First-principles data

CsRbCaClI3 (Imm2) / PBEsol (remark: doubtful: the cell and its end members may not have kept one structure) / formation energy referenced to the Immm phases of Cs$_{2}$CaClI$_{3}$ and Rb$_{2}$CaClI$_{3}$ 0.320 meV/atom